| Crystal | Space group | System | Theory | Result | lab value |
|---|---|---|---|---|---|
| In2Ga5N6Sb | R3m | - | r2SCAN | ρ 6.214 g/cc; avg. NN distance rNN 2.031 Å; lattice parameter a 3.278 Å; cell parameter along the c axis 67.52 Å; average distance from the N site to its 4 nearest neighbors 2.016 Å | - |
| Na2CoS2 | Ibam | - | optB88-vdW | average DOS within approximately ±0.2 eV of the Fermi level 0.886 states/eV per atom; degree of spin polarisation around EF -59.75 %; maximum spin magnetic moment on a single atom 2.074 Bohr magnetons | - |
| Ge5Se4Te | I4/mmm | - | r2SCAN | heat of formation -0.1 eV/atom | - |
| MnGaGe | P4/nmm | +1% biaxial strain parallel to (001) | PBEsol | average DOS within approximately ±0.2 eV of the Fermi level 0.663 states/eV per atom; degree of spin polarisation around EF -58.97 %; maximum spin magnetic moment on a single atom 1.702 Bohr magnetons; strain-induced change in total energy 2.425 meV atom⁻¹; average of the two in-plane principal stresses (tension taken as positive) 2.562 GPa | unstrained MnGaGe (Cu2Sb type, P4/nmm): ordered moment 1.66 μB (for Mn, M(I) site) |